According to Tersoff (force field), orthorhombic GeSi3 [#31] ((001) plane strained biaxially by +1.5%, remaining dimensions unchanged) has a lowest optical phonon frequency at Γ (imaginary shown as negative) of 134.4 cm^-1.
According to LDA, trigonal Cu2InGaO4 [#164] has a volume of 12.1 Å³/atom.
At the PBEsol level, Ba2CaWS6 [I4/m] (-2% biaxial strain in the (001) plane) shows a strain energy per atom of 6.369 meV atom⁻¹ and a mean biaxial stress (tension positive) of -2.138 GPa.
At the PBE level, monoclinic HfZr3Se8 [#15] shows a volume of 24.5 Å³/atom.
According to PBEsol, cubic Ir3Ge7 [#229] (+1% uniaxial deformation along [001]) has a density of states within about 0.4 eV of the Fermi energy of 0.208 states/eV per atom, a strain energy per atom of 1.100 meV atom⁻¹ and a uniaxial stress σ (positive in tension) of 2.301 GPa.
According to PBEsol, trigonal Cu4InGa3O8 [#164] has an electron effective mass of 0.52 m0.
At the MACE-MPA-0 (machine-learned potential) level, tetragonal La3Ti2AlO9 [#123] shows a lowest optical phonon frequency at Γ (imaginary shown as negative) of 24.78 cm^-1.
According to LDA, VW2MoSi8 [P2/m] (remark: doubtful: it includes the strain energy of another functional's geometry) has an E_f of -0.48 eV/atom.
At the SevenNet-l3i5 (machine-learned potential) level, hexagonal ZrCd2 [#194] shows an E_f of -0.05 eV/atom.
According to PBE+D3(BJ), trigonal Al3PAs2 [#156] ((0001) biaxial strain, ε = +1%) has a volume of 22.3 Å³/atom.
According to PET-OMAD-S (machine-learned potential), GaSc3O6 [R3] has a volume of 11.1 Å³/atom.
At the LDA level, hexagonal Mo3ReS8 [#187] (pressurized to 1.5 GPa) shows a density of states within about 0.4 eV of the Fermi energy of 0.246 states/eV per atom.
At the MACE-MPA-0 (machine-learned potential) level, tetragonal B2AlN3 [#119] shows an E_f of -1.03 eV/atom.
According to PBE, orthorhombic copper manganese tin selenide [#38] has a density of states within about 0.4 eV of the Fermi energy of 0.319 states/eV per atom, a spin polarization ratio near the Fermi energy of 27.37 %, a maximum site-projected spin moment of 4.077 μ_B and a ΔE relative to the I-42m configuration of 25.21 meV atom⁻¹.
According to PBEsol, zinc-blende InSb [F-43m] (+3% biaxial strain in the (001) plane) has a lowest optical phonon frequency at Γ (imaginary shown as negative) of 167.2 cm^-1.
According to r²SCAN, cubic Ru4C [#221] has a Fermi-level density of states of 1.151 states/eV per atom.